{"compound": "BiMg2O6Y", "space_group": "R3", "system": "absolute temperature 600 K", "method": "r2SCAN meta-GGA", "frequency below which heat is carried (50%) [cm-1]": 62, "frequency below which heat is carried (90%) [cm-1]": 129}
{"compound": "CuScSe4Zr", "space_group": "Imma", "system": "absolute temperature 600 K", "method": "r2SCAN meta-GGA", "median free path (heat carriers) [nm]": 32, "median speed (heat carriers) [km/s]": 2.2, "median lifetime (heat carriers) [ps]": 12}
{"compound": "AsIn2P", "space_group": "P-4m2", "system": "mobile holes (h⁺)", "method": "HSE06 + SOC", "Seebeck coefficient at 300 K (doping 1e+18 per cm³) [μV/K]": 452, "Seebeck coefficient at 300 K (doping 1e+19 per cm³) [μV/K]": 262, "Seebeck coefficient at 300 K (doping 1e+20 per cm³) [μV/K]": 111, "Seebeck coefficient at 300 K (doping 1e+21 per cm³) [μV/K]": 42}
{"compound": "LaTe3", "space_group": "Cmcm", "method": "HSE06 + SOC", "undoped conductivity over relaxation time (300 K) [×10¹⁸ per Ω m s]": 730, "undoped conductivity over relaxation time (600 K) [×10¹⁸ per Ω m s]": 730, "undoped conductivity over relaxation time (900 K) [×10¹⁸ per Ω m s]": 730}
{"compound": "AlBa3P3", "space_group": "Cmce", "method": "r²SCAN+rVV10 and r²SCAN", "strongest infrared line [cm-1]": 134, "strongest infrared line's intensity [km/mol]": 704, "total infrared intensity [km/mol]": 4161, "highest polar longitudinal frequency [cm-1]": 410}
{"compound": "Ba2Bi2Mn2O", "space_group": "P63/mmc", "system": "absolute temperature 300 K", "method": "r²SCAN+rVV10", "lattice thermal conductivity within one 100 nm grain (a) [W/(m K)]": 2.5, "lattice thermal conductivity within one 100 nm grain (b) [W/(m K)]": 2.5, "lattice thermal conductivity within one 100 nm grain (c) [W/(m K)]": 2.0}
{"compound": "caesium hexafluorohafnate", "space_group": "P-3m1", "method": "r2SCAN meta-GGA", "highest phonon frequency [cm-1]": 582, "mean phonon frequency [cm-1]": 204, "Debye temperature of the mean phonon frequency [K]": 390, "widest phonon gap [cm-1]": 193, "zero point energy [meV/atom]": 37.8, "isochoric specific heat at 298 K [J/(g K)]": 0.358}
{"compound": "Hf2InPt2Sb", "space_group": "I-42d", "system": "mobile holes (h⁺)", "method": "r²SCAN + SOC", "remark": "The undoped crystal's own electrons and holes change the coefficient by 10 μV/K or more up to 10¹⁸ per cm³ at 900 K, and the second set's often at heavier doping and lower temperature too. Those values hang on the gap, and on giving electrons and holes the same relaxation time. HSE06 gives these bands a gap of 1.10 eV", "Seebeck coefficient at 300 K (doping 1e+18 per cm³) [μV/K]": 537, "Seebeck coefficient at 300 K (doping 1e+19 per cm³) [μV/K]": 340, "Seebeck coefficient at 300 K (doping 1e+20 per cm³) [μV/K]": 158, "Seebeck coefficient at 300 K (doping 1e+21 per cm³) [μV/K]": 44}
{"compound": "AsAuSe", "space_group": "Pca21", "system": "absolute temperature 300 K", "method": "r²SCAN+rVV10", "lattice thermal conductivity [W/(m K)]": 8.1, "isotopically pure lattice thermal conductivity [W/(m K)]": 8.2, "lattice thermal conductivity in 100 nm grains [W/(m K)]": 4.5, "lattice thermal diffusivity [mm²/s]": 4.8, "isochoric heat capacity [MJ/(m³ K)]": 1.69, "heat capacity weighted anharmonic linewidth percent of frequency": 0.71}
{"compound": "BaGaF6", "space_group": "R-3m", "method": "r2SCAN meta-GGA", "remark": "has imaginary modes; without LO-TO splitting", "highest zone-center phonon frequency [cm⁻¹]": 533}
{"compound": "BaGa2Se4", "space_group": "Cccm", "system": "absolute temperature 600 K", "method": "r²SCAN+rVV10", "lattice thermal conductivity [W/(m K)]": 1.3, "isotopically pure lattice thermal conductivity [W/(m K)]": 1.3, "lattice thermal conductivity in 100 nm grains [W/(m K)]": 1.0, "lattice thermal diffusivity [mm²/s]": 0.89, "isochoric heat capacity [MJ/(m³ K)]": 1.43, "heat capacity weighted anharmonic linewidth percent of frequency": 3.4}
{"compound": "AsBi3Se3", "space_group": "P21/m", "method": "r²SCAN + SOC", "remark": "The undoped crystal's own electrons and holes change the coefficient by 10 μV/K or more up to 10¹⁹ per cm³ at 300 K, up to 10²⁰ at 600 K and up to 10²⁰ at 900 K, and the second set's often at heavier doping and lower temperature too. Those values, of which some even have their sign reversed, hang on the gap, and on giving electrons and holes the same relaxation time. r2SCAN usually makes a gap too narrow. HSE06 gives these bands a gap of 0.04 eV", "undoped Seebeck coefficient (third, 300 K) [μV/K]": -126, "undoped Seebeck coefficient (third, 600 K) [μV/K]": 84, "undoped Seebeck coefficient (third, 900 K) [μV/K]": 77}